Ga,Ta-codoped polar orthorhombic ZrO2 (Pca2₁) with 3.12% Ga and 3.12% Ta on the cation sites (stress-free, one quasi-random Zr30GaTaO64 cell) was studied in PBEsol (remark: not checked against measurements), where its lattice constant a equals 5.256 Å, its lattice constant b equals 5.039 Å and its lattice constant c equals 5.062 Å.
Within ωB97M-V//ωB97X-D3(BJ), the gas-phase dissociation Ir(MeCp)(C4H6)⁻ (rearranged) → Ir(C4H6) + MeCp⁻ (ligand: butadiene) (remark: not checked against measurements; the ion is at best metastable) is found to have a dissociation energy at 0 K of 3.21 eV.
A loss peak (mostly the Si-H stretch of SiH bonded to two C and Si) in the infrared difference spectrum (after less before, reacting groups only, field normal to the surface, 20 cm-1 line width) of the step CH3(g) + H* → CH4(g) (at a surface Si atom) on H-covered 3C-SiC(001)-2×1 (1.5 nm² cell) was studied in r2SCAN+rVV10 (remark: not checked against measurements; the product may have lower forms), where its infrared intensity lost (per cell, as that of one line of the same height) equals 25 km/mol.
Within PBE0-D3(BJ), the gas-phase reaction Al(CH2CHCH2)Cl2 → Al(CH2CHCH)Cl + HCl (remark: not checked against measurements) is found to have a reaction enthalpy at 298 K of 243.0 kJ/mol and a reaction entropy at 298 K and 1 bar of 128 J/(mol K).
the reaction SiH(CH3)2* → SiHCH3* + CH3* on Ni(111) was studied in optB88-vdW//rev-vdW-DF2 (remark: not checked against measurements), where its reaction energy (each species adsorbed separately) equals 0.11 eV.
Within DD-r2SCAN, an As monovacancy (VAs) in zinc blende GaAs (in its lowest form at each charge) is found to have a lowest principal value of the elastic dipole (positive if it expands the crystal) (charge -1, Fermi level at the valence band top) of -16.6 eV, a middle principal value of the elastic dipole (positive if it expands the crystal) (charge -1, Fermi level at the valence band top) of -16.6 eV and a highest principal value of the elastic dipole (positive if it expands the crystal) (charge -1, Fermi level at the valence band top) of -1.8 eV.
Within r2SCAN+rVV10, Ge(111), with one H on each top Ge atom, after replacing 2.4 H per nm² by I (1.25 nm² cell) is found to have a mean Bader charge (added I bonded to 1 Ge) of -0.35 e and a mean I-Ge bond length (added I bonded to 1 Ge) of 2.559 Å.
Within scalar-relativistic r2SCAN, a free pair of neutral strontium and barium atoms (lowest electronic state found, the interaction energy over the bare nuclei's repulsion) (remark: not checked against measurements) is found to have a screening function (0.8 Å apart) of 0.0163, a screening function (0.9 Å apart) of 0.0119, a screening function (1 Å apart) of 0.00893, a screening function (1.1 Å apart) of 0.00683, a screening function (1.2 Å apart) of 0.00524 and a screening function (1.3 Å apart) of 0.00404.